We ran r2SCAN on HSE06 geometries on Ga on the Ge site in rutile GeO2 (charge 0, spin 1/2, about Cs symmetry, nucleus: O with 3 Ge at 1.89 to 1.90 Å, 2.64 Å from the atom with the most spin, mean of 2 alike) and found that its ¹⁷O quadrupole coupling constant is 7.12 MHz and its site spin magnetisation (Voronoi-cell integration) is 0.036 electrons.
When In-N bond breaking by H3PO4(aq) in InN modeled as an InF2(H2O)-NHIn(OH)2(H2O) cluster (microsolvated by 3 extra waters, 1 mol/L etchant, metal binds the entering ligand first) is calculated with r2SCAN-D4/SMD//B3LYP-D4 (remark: this method missed its lab check; the metal has fewer neighbors than in many solids, so may react far more easily than its film; the metal may hold too few waters; ωB97M-V's barriers on metals are below measured ones; forms with a further bridge, which can be much lower, were left out), the maximum Gibbs energy rise from the reactants or any on- or off-path minimum to a later transition state at 25 °C is 81.7 kJ mol⁻¹ and the log10(k_Eyring/s⁻¹) per bond at 25 °C with 1 mol/L etchant is -1.5.
We ran harmonic transition-state theory on r2SCAN+rVV10//rev-vdW-DF2 on the dissociation of adsorbed HCHO into adsorbed CH2 and O on Ir(111) with 1.9 preadsorbed Cp ligands per nm² (1.61 nm² of surface per periodic cell) (remark: the same calculation in rev-vdW-DF2 missed its lab check on clean surfaces' barriers; an adsorbed state may be short-lived; the layer has a lower arrangement that the search missed) and found that its base-10 logarithm of the per-site reverse rate constant in s⁻¹ at 300 °C and unit coverages is 1.9.
When C-on-Si substitution near the SiO2/4H-SiC interface in polar-face model 3 (SiO2/4H-SiC interface #1 (Si-face, (0001)), 1.7 Å on the amorphous SiO2 side, bonded to 4 O) is calculated with HSE06 (remark: one site in one model; one charge is only metastable; this method missed its lab check; includes rebonding), the ΔQ = (Σ m_i ΔR_i²)^½ between charge states 0 and -2 is 16.1 amu^½ Å.